Calculated properties

With LDA, we obtain for the neutral silicon vacancy (VSi) (next to 1 Mo, 5 Si and 4 W) in MoW2Si6 (C222, no. 21) (36-atom cell, from the pure elements) (remark: doubtful: it includes the strain energy of another functional's geometry) a formation energy of 1.4 eV. With r²SCAN, we obtain for the neutral nitrogen vacancy (VN) (next to 1 Hf and 5 Zr) in ordered Hf0.2Zr0.8N (I4/m, no. 87) (30-atom cell, from the pure elements) a formation energy of 3.6 eV. Calculations on the neutral tellurium vacancy (VTe) (site 2 of 4) in a sheet of Sb4AsTe4Br (20-atom cell, from the pure elements) with PET-OMat-S+D3(BJ) (machine-learned potential) yield a formation energy of 1.3 eV. Calculations on a neutral niobium antisite on the tantalum site (NbTa) in NbTaO5 (Pm, no. 6) (28-atom cell, from the pure elements) with PET-OMat-S (machine-learned potential) yield a formation energy of 1.2 eV. With PET-MAD-S 1.6 (machine-learned potential), we obtain for a neutral tantalum antisite on the niobium site (TaNb) (site 1 of 4) in Nb4TaHfN6 (Pm, no. 6) (24-atom cell, from the pure elements) a formation energy of 0.1 eV. With r2SCAN+rVV10, we obtain for a neutral S-on-Se antisite (site 1 of 3) in ZrSSe (P3m1) (36-atom cell, from the pure elements) (remark: doubtful: it includes the strain energy of another functional's geometry) a formation energy of -0.5 eV. Calculations on the neutral oxygen vacancy (VO) (site 4 of 6) in ordered Hf0.25Zr0.75O2 (Amm2, no. 38) (24-atom cell, from the pure elements) with SevenNet-l3i5 (machine-learned potential) yield a formation energy of 6.0 eV. With revTPSS, we obtain for a neutral tin antisite on the germanium site (SnGe) (site 2 of 4) in ordered Sn0.25Si0.25Ge0.5 (P1, no. 1) (32-atom cell, from the pure elements) (remark: doubtful: it includes the strain energy of another functional's geometry) a formation energy of 0.2 eV. With GGA-PBEsol, we obtain for the neutral hydrogen interstitial (H_i) in rhombohedral antimony (R-3m, no. 166) (32-atom cell, from the pure elements) a formation energy of 1.0 eV. Calculations on the neutral carbon vacancy (VC) (site 3 of 3) in ordered Na0.5Li0.5C (C2, no. 5) (24-atom cell, from the pure elements) with rev-vdW-DF2 (remark: doubtful: it includes the strain energy of another functional's geometry) yield a formation energy of 3.5 eV. With MACE-MPA-0 (machine-learned potential), we obtain for a neutral germanium antisite on the silicon site (GeSi) in ordered CoGe0.25Si0.75 (R3, no. 146) (32-atom cell, from the pure elements) a formation energy of 0.9 eV. With GGA-PBE, we obtain for the neutral tantalum vacancy (VTa) in ordered Ta0.5Nb0.5C (R-3m, no. 166) (28-atom cell, from the pure elements) a formation energy of 4.1 eV.